Calculated properties

Calculations on the reaction SiH2Cl2* → SiH2Cl* + Cl* on Si-terminated NiSi2(111) precovered with 8.7 Cl per nm² (1.15 nm² cell) with rev-vdW-DF2 (remark: this method missed its lab check on clean surfaces' barriers; the barrier may be too high, as the path starts above the reactants' lowest state; the surface itself rearranges; the layer rearranges into a higher form than its reference, and a lower one may exist) yield an E_TS − E(gas-phase reactant) of 2.81 eV.
With r2SCAN+rVV10 on rescaled rev-vdW-DF2 geometries, we obtain for Ir in place of one Si atom 4.4 Å below the Co/Si-terminated CoSi(100) surface (remark: the same calculation in rev-vdW-DF2 missed its lab check on pure metals; the slab may have a lower magnetic state; the clean slab may be magnetic) a substitution energy of Ir for Si relative to bulk Ir and bulk Si of 2.77 eV.